r2SCAN+rVV10 with HSE06 band edges predicts that a tetragonal Cu2HgSiTe4(001)/hexagonal MoTe2(0001) stack has a valence offset (film less substrate) of 0.716 eV and a conduction offset (film less substrate) of 0.201 eV.
r2SCAN+rVV10 with HSE06 band edges gives P21/c LaTaO4(001) on P63/m Si3N4(10-10), fit 2 a valence offset (film less substrate) of -3.01 eV and a conduction offset (film less substrate) of -3.81 eV.
r2SCAN+rVV10 with HSE06 band edges gives a C-type Pr2O3(110)/perovskite GdScO3(001) stack, lattice match 2 (remark: 4f levels left out) a valence offset (film less substrate) of -0.00328 eV and a conduction offset (film less substrate) of -1.24 eV.
r2SCAN+rVV10 with HSE06 band edges predicts that a corundum-type Mg4Nb2O9(0001)/cubic InAs(111)A stack has a valence offset (film less substrate) of -3.61 eV and a conduction offset (film less substrate) of 1.34 eV.